DFT results

tetragonal Cl1 Cu1 in P4_2/ncm, tetragonal, two-dimensional structure, 2 layers
functional: PET-OMat-S+D3(BJ) (machine-learned potential)
cleavage energy: 0.35 J/m2

monoclinic Al2 B2 Ga1 N5 in Cm, monoclinic
functional: WC
calculated widest gap near the Fermi level: 2.948 eV
calculated gap between filled and empty levels: 2.948 eV